Simulation summary

zirconium disilicide (space group Cmcm), Ar interstitial (Ar_i), lowest-energy site, Ar kicks out Si and occupies its site, Ar coordinated by 2 Zr and 7 Si, host Si displaced off-lattice by r2SCAN -> energy quantum of the softest of the three localised argon vibrations with the host held fixed 20 meV, second-lowest of the three local vibrational mode energies of Ar (host atoms fixed) 23 meV, highest vibrational mode energy ħω of Ar (host atoms fixed) 44 meV
ditantalum nitride (space group P-31m), one Ar atom captured by the N monovacancy, most stable inequivalent N site, Ar with 4 Ta + 2 N neighbours, host Ta atoms displaced from their lattice positions by r2SCAN -> energy quantum of the softest of the three localised argon vibrations with the host held fixed 24 meV, second-lowest of the three local vibrational mode energies of Ar (host atoms fixed) 26 meV, highest vibrational mode energy ħω of Ar (host atoms fixed) 52 meV